DFT results

cubic In4RhIr3 (Im-3m, no. 229); TM; formation enthalpy: -0.22 eV atom⁻¹
InGaAl2Sb3As (Cm); AM05 (remark: doubtful: it includes the strain energy of another functional's geometry); formation enthalpy: -0.12 eV atom⁻¹
orthorhombic InSc5N6 (Pmmm, no. 47); DFT (PBEsol); formation enthalpy: -1.67 eV atom⁻¹
orthorhombic ZnPb4S4Te (Imm2, no. 44); DFT-LDA; formation enthalpy: -0.31 eV atom⁻¹